Computed values

r2SCAN+rVV10 gives the band of the torsion of OH bonded to Si (one mode per cell) at the reacting site after the step O-HfCl3* + MeNH2 → O-HfCl2(NHMe)* + HCl (earlier: HfCl4 binds at O-H and loses Cl as HCl) on OH-terminated α-cristobalite SiO₂(101) with 4.9 single Si-OH groups per nm² (lateral cell size 1.6 nm²) (remark: such values missed their lab check in r2SCAN+rVV10; the product may have lower forms) a harmonic wavenumber of 854 cm-1 and a harmonic wavenumber with D in place of H of 617 cm-1.